Simulation summary

formula; symmetry; method; result
Tl2SnCl6; Fm-3m; HSE06 hybrid DFT; computed minimum direct band gap 3.78 eV
ScBiO4; #13; HSE06 hybrid DFT; computed minimum direct band gap 2.61 eV
Bi4Te5S; #8; HSE06+D3; "computed minimum direct band gap 0.63 eV; D_calc 8.01 g/cc; formation energy with respect to competing phases 31 meV/atom"
Ba3Lu2O6; I4/mmm; r2SCANh; "computed minimum direct band gap 3.64 eV; computed band gap with SOC 3.55 eV; D_calc 7.22 g/cc; formation energy with respect to competing phases 20 meV/atom"